DFT results

| crystal | space group | system | functional | result |
|---|---|---|---|---|
| Co2AgCu | P4mm | (110) facet, film thickness 7.6 Å | DFT-PBE | surface energy γ 1.5 J m⁻² |
| Cr (elemental chromium) | Im-3m | (111) facet, film thickness 6.5 Å | DFT-r2SCAN | avg. NN distance r_NN 2.297 Å; slab thickness between the outermost nuclei 5.254 Å; smallest interatomic separation 2.213 Å |